optB88-vdW gives BaRbAs [P4/nmm] (at the lattice parameters of RbBaSb) a calculated band gap of 0.38 eV.